Q: What does PBEsol with a finer k-mesh on r2SCAN+rVV10 geometries give for a Hf0.5Zr0.5O2(001) thin-film capacitor (monoclinic P21/c phase, W(110) electrodes, short-circuited) (8 cation planes thick, ordered alloy, clamped to the polar phase's lattice, twofold axis a along the polar phase's long axis, bcc W strained to fit the film, abrupt single-domain model) (remark: the same calculation in HSE06 missed its lab check)?
A: The electron barrier (mean of both interfaces) is 0.85 eV and the hole barrier (mean of both interfaces) is 2.92 eV.

Q: What does TASK on r2SCAN+rVV10 geometries give for a short-circuited Mo(110)/Hf0.5Zr0.5O2(001)/Mo(110) capacitor with a polar Pca2_1 film (8 cation planes thick, ordered alloy, bcc Mo strained to fit the film, abrupt single-domain model, polarization counted from cubic fluorite, with W in place of all the outermost cations and 1 O added for each outermost cation at its top interface, polarized toward the top interface) (remark: the same calculation in HSE06 missed its lab check)?
A: The electron barrier (interface that the polarization points away from) is 1.99 eV, the electron barrier (interface that the polarization points toward) is 1.83 eV, the hole barrier (interface that the polarization points away from) is 3.36 eV and the hole barrier (interface that the polarization points toward) is 3.51 eV.

Task: estimate the LDA on r2SCAN+rVV10 geometries result for a hexagonal wurtzite Al0.67Sc0.33N(0001) slab between the Ti-terminated (111) surfaces of two TiN electrodes shorted together (8 cation planes thick, ordered alloy with zigzag chains of the rarer cation, rock-salt TiN strained to fit the film, abrupt single-domain model, with 2/3 N added for each outermost cation at its top interface, polarized away from the top interface) (remark: the same calculation in HSE06 missed its lab check; the electrode is strained by up to 5.6%; an electrode reconstructed).
Answer: electron barrier (interface that the polarization points away from) 1.60 eV, electron barrier (interface that the polarization points toward) 1.35 eV, hole barrier (interface that the polarization points away from) 1.22 eV and hole barrier (interface that the polarization points toward) 1.47 eV